{"compound": "tetragonal Li2ZnSnSe4", "space_group": "I-4", "method": "GGA-PBEsol", "hole effective mass mh* harmonically averaged over directions [m_0]": 0.411}
{"compound": "SnGeSeTe", "system": "ultrathin sheet", "method": "HSE06@PBE", "remark": "doubtful", "VBM depth below vacuum [eV]": 4.86}